DFT results

We ran MN15 on KRb3Te2Br8I4 [Pm] (remark: doubtful: it includes the strain energy of another functional's geometry) and found that its energy relative to the composition-weighted average of K2TeBr4I2 and Rb2TeBr4I2 in their C2/m forms is 1.952 meV per atom.

When RbKTeBr4I2 [Cm] is calculated with r2SCAN meta-GGA, the energy relative to the composition-weighted average of K2TeBr4I2 and Rb2TeBr4I2 in their C2/m forms is 1.306 meV per atom.